| Compound | Space group | Functional | Result |
|---|---|---|---|
| tetragonal InCu$_{2}$YBa$_{2}$O$_{7}$ | P4/mmm | r2SCAN | B$_{0}$ 116 GPa |
| cubic NiCoHf$_{2}$ | Fm$\bar{3}$m | r2SCAN | Re ε$_{r}$ at 633 nm wavelength 1.3; imaginary dielectric function ε$_{2}$(633 nm) 16 |
| Rb2NaTaSe4 | Fddd | r2SCAN+rVV10 | V/N 34.6 Å³/atom |
| hexagonal Al$_{3}$AuPd$_{5}$ | P6$_{3}$/mcm | r2SCAN | resistivity–mean free path product along the worst axis 14.6 ×10⁻¹⁶ Ω m² |